Q: What does LDA give for LiPbI3 (space group Pm-3m)?
A: The ΔEf is -0.86 eV/atom.

Q: What does PBE+D3(BJ) give for niobium dioxide (space group R3m) (at 8 GPa)?
A: The density of electronic states g(E) within roughly 0.2 eV on either side of the Fermi level is 0.768 states/eV per atom and the average vF is 2.272 10⁵ m/s.

Q: What does r2SCAN give for AgBiSCl2 (space group Cmcm) (remark: doubtful: it includes the strain energy of another functional's geometry)?
A: The ΔEf is -0.76 eV/atom.

Task: estimate the LDA result for HfGe2SiO8 (space group Pmmm) (remark: doubtful: it includes the strain energy of another functional's geometry).
Answer: ΔEf -2.68 eV/atom

Q: What does PET-MAD-S 1.6 (machine-learned potential) give for a two-dimensional structure of ZIS?
A: The lowest optical phonon frequency at Γ (imaginary shown as negative) is 16.91 cm^-1.

Task: estimate the PET-OMAD-S (machine-learned potential) result for TaNb2WC2 (space group P3m1) (P3m1 order with 10% unlike pairs).
Answer: energy per atom referenced to the P3m1-ordered phase with 40% unlike pairs 14.68 meV per atom

Q: What does SCAN give for niobium nitride (space group Fm-3m)?
A: The average vF is 9.147 10⁵ m/s.

Q: What does PBE give for In3P2As (space group P3m1) (remark: doubtful)?
A: The elastic constant C44 is 24.76 GPa, the ν (Hill average) is 0.280, the empirical-model Hv is 4.117 GPa, the longitudinal wave speed cL in a polycrystal is 4.292 km/s, the polycrystalline shear wave velocity is 2.372 km/s and the Debye temperature from elastic constants is 260.7 K.